Formula & Symmetry & Theory & Energy of formation [eV per atom] \\
\hline
Al2S2Te & I41md & PET-OMAD-S (machine-learned potential) & -0.9 \\